DFT results

Co2AuGe4 (space group R-3m) was studied in DFT-r2SCAN, where its theoretical band gap equals 0.0 eV.